Calculated properties

monoclinic ZrO2 (P21/c), vacancy of O next to a vacancy of O, charge -1, spin 1/2, on the O site with 4 Zr at a mean 2.21 Å and the O site with 4 Zr at a mean 2.21 Å, about Ci symmetry, nucleus: Zr with 6 O at 2.05 to 2.29 Å, 3.36 Å from the atom with the most spin, mean of 2 alike / PBEsol on HSE06 geometries (remark: not checked against measurements) / ⁹¹Zr nuclear quadrupole coupling constant (NQCC) -30.8 MHz
monoclinic ordered Hf₀.₅Zr₀.₅O₂ (Pc), Hf-site vacancy (VHf), polar orthorhombic phase, Hf and Zr in alternate (001) planes, charge -1, spin 1/2, about C1 symmetry, nucleus: Zr with 7 O at 2.04 to 2.29 Å, 5.12 Å from the atom with the most spin / PBEsol on HSE06 geometries (remark: the state is in doubt; the sign means little, as η is near 1) / ⁹¹Zr nuclear quadrupole coupling constant (NQCC) 27.0 MHz